reaction Mo(acac)3* + H* → Mo(acac)2* + Hacac* on Mo(110) precovered with 9.1 H per nm², 1.75 nm² cell, Hacac: acetylacetone (enol), acac: acetylacetonate / harmonic transition-state theory on rev-vdW-DF2 (remark: this method missed its lab check on clean surfaces' barriers; the barrier may be too low, as DFT didn't follow the whole path; DFT didn't follow the whole path; may be too fast, as any rise to the separated fragments isn't counted) / log10(k_f/s⁻¹) at 200 °C, per site at unit coverages: -16.6 / log10(k_f/s⁻¹) at 300 °C, per site at unit coverages: -11.4 / log10(k_f/s⁻¹) at 400 °C, per site at unit coverages: -7.7
reaction Ir(hfac)(CO)2* → Ir(CO)2* + hfac* on Ir(111) precovered with 11.2 Al per nm², 1.61 nm² cell, hfac: hexafluoroacetylacetonate / harmonic transition-state theory on RPBE//rev-vdW-DF2 (remark: the surface itself rearranges; it may split as it lands; the search may have missed a lower arrangement of the layer; the saddle is mainly another motion than the bond's breaking; may be too fast, as any rise to the separated fragments isn't counted; further bonds break past the saddle) / base-10 logarithm of the forward reaction rate constant in s⁻¹ at 200 °C: 9.9 / base-10 logarithm of the forward reaction rate constant in s⁻¹ at 300 °C: 10.4 / base-10 logarithm of the forward reaction rate constant in s⁻¹ at 400 °C: 10.8
reaction HfH(cyclo[CCHCHCHCH])Cl* → HfH(cyclo[CCHCHCHCH])* + Cl* on Hf/N-terminated HfN(100) / harmonic transition-state theory on optB88-vdW//rev-vdW-DF2 (remark: the same calculation in rev-vdW-DF2 missed its lab check on barriers) / base-10 logarithm of the forward reaction rate constant in s⁻¹ at 200 °C: 2.1 / base-10 logarithm of the forward reaction rate constant in s⁻¹ at 300 °C: 4.0 / base-10 logarithm of the forward reaction rate constant in s⁻¹ at 400 °C: 5.3 / log10 of the backward rate constant in site⁻¹ s⁻¹ at 300 °C and unit coverages: 8.8
reaction Ni(CH3N(CH3)CH2C(CH3)O)(dmap)* → Ni(dmap)* + CH3N(CH3)CH2C(CH3)O* on Ni-terminated δ-Ni2Si(100) (axes b < a < c), dmap: 1-dimethylamino-2-propoxide / harmonic transition-state theory on RPBE//rev-vdW-DF2 / base-10 logarithm of the forward reaction rate constant in s⁻¹ at 200 °C: 12.2 / base-10 logarithm of the forward reaction rate constant in s⁻¹ at 300 °C: 12.4 / base-10 logarithm of the forward reaction rate constant in s⁻¹ at 400 °C: 12.6 / log10 of the backward rate constant in site⁻¹ s⁻¹ at 300 °C and unit coverages: 2.0
the reaction Al(CH3)* + H* → Al* + CH4* on Al/Ru-terminated RuAl(110) / harmonic transition-state theory on RPBE//rev-vdW-DF2 / log10(k_f/s⁻¹) at 200 °C, per site at unit coverages: -7.9 / log10(k_f/s⁻¹) at 300 °C, per site at unit coverages: -4.3 / log10(k_f/s⁻¹) at 400 °C, per site at unit coverages: -1.7 / log10 of the backward rate constant in site⁻¹ s⁻¹ at 300 °C and unit coverages: 1.0
Si₂H₆* → SiH₃SiH₂* + H* on NiSi(111) (Ni/Si-terminated) with 1.9 nm⁻² of preadsorbed N,N'-dimethylacetamidinate, 1.54 nm² cell, Me-amd: N,N'-dimethylacetamidinate / harmonic transition-state theory on optB88-vdW//rev-vdW-DF2 (remark: the same calculation in rev-vdW-DF2 missed its lab check on clean surfaces' barriers; an adsorbed state may be short-lived; the layer rearranges into a higher form than its reference, and a lower one may exist; the search may have missed a lower arrangement of the layer; getting through the layer probably has a higher barrier) / base-10 logarithm of the forward reaction rate constant in s⁻¹ at 200 °C: 7.3 / base-10 logarithm of the forward reaction rate constant in s⁻¹ at 300 °C: 8.0 / base-10 logarithm of the forward reaction rate constant in s⁻¹ at 400 °C: 8.5
the reaction PH2* → PH* + H* on Cu(111) / harmonic transition-state theory on r2SCAN+rVV10//rev-vdW-DF2 (remark: the same calculation in rev-vdW-DF2 missed its lab check on barriers) / base-10 logarithm of the forward reaction rate constant in s⁻¹ at 200 °C: 8.2 / base-10 logarithm of the forward reaction rate constant in s⁻¹ at 300 °C: 9.0 / base-10 logarithm of the forward reaction rate constant in s⁻¹ at 400 °C: 9.6 / log10 of the backward rate constant in site⁻¹ s⁻¹ at 300 °C and unit coverages: 7.0
elementary step CHCC* → CH* + C2* on the Al-terminated D0₂₃-ZrAl₃(110) slab / harmonic transition-state theory on optB88-vdW//rev-vdW-DF2 (remark: the same calculation in rev-vdW-DF2 missed its lab check on barriers) / base-10 logarithm of the forward reaction rate constant in s⁻¹ at 200 °C: -2.7 / base-10 logarithm of the forward reaction rate constant in s⁻¹ at 300 °C: 0.0 / base-10 logarithm of the forward reaction rate constant in s⁻¹ at 400 °C: 2.0 / log10 of the backward rate constant in site⁻¹ s⁻¹ at 300 °C and unit coverages: 3.0
decomposition of surface-bound NHN to surface-bound NH and nitrogen adatom on Rh(100) / harmonic transition-state theory on rev-vdW-DF2 (remark: this method missed its lab check on barriers) / base-10 logarithm of the forward reaction rate constant in s⁻¹ at 200 °C: 4.9 / base-10 logarithm of the forward reaction rate constant in s⁻¹ at 300 °C: 6.3 / base-10 logarithm of the forward reaction rate constant in s⁻¹ at 400 °C: 7.4 / log10 of the backward rate constant in site⁻¹ s⁻¹ at 300 °C and unit coverages: -3.0
the reaction Al(C2H5)3* → Al(C2H5)2* + C2H5* on Al/Ir-terminated IrAl(110) precovered with 15.6 Ir per nm², 1.02 nm² cell / harmonic transition-state theory on RPBE//rev-vdW-DF2 (remark: a bond is so stretched that an adsorbate may be little more than its pieces; an adsorbed state may be short-lived; it may split as it lands; no saddle, as the path falls straight to the products; may be too fast, as any rise to the separated fragments isn't counted) / base-10 logarithm of the forward reaction rate constant in s⁻¹ at 200 °C: 11.5 / base-10 logarithm of the forward reaction rate constant in s⁻¹ at 300 °C: 11.5 / base-10 logarithm of the forward reaction rate constant in s⁻¹ at 400 °C: 11.6
the reaction AlI3* → AlI2* + I* on Al/Ni-terminated NiAl(110) precovered with 2.4 acac per nm², 1.64 nm² cell, acac: acetylacetonate / harmonic transition-state theory on optB88-vdW//rev-vdW-DF2 (remark: the same calculation in rev-vdW-DF2 missed its lab check on clean surfaces' barriers; it may split as it lands; the saddle has no imaginary mode on a rigid slab; DFT didn't follow the whole path; may be too fast, as any rise to the separated fragments isn't counted) / base-10 logarithm of the forward reaction rate constant in s⁻¹ at 200 °C: 11.6 / base-10 logarithm of the forward reaction rate constant in s⁻¹ at 300 °C: 11.7 / base-10 logarithm of the forward reaction rate constant in s⁻¹ at 400 °C: 11.8
reaction Ru(acac)2(CO)2* + O* → Ru(acac)(CO)2* + CH3C(O)2CHC(CH3)O* on Ru(10-15), acac: acetylacetonate / harmonic transition-state theory on r2SCAN+rVV10//rev-vdW-DF2 (remark: the same calculation in rev-vdW-DF2 missed its lab check on barriers; the barrier may be far too high, as the path may not begin at the reactant's lowest pose; DFT didn't follow the whole path) / log10(k_f/s⁻¹) at 200 °C, per site at unit coverages: -3.2 / log10(k_f/s⁻¹) at 300 °C, per site at unit coverages: -0.3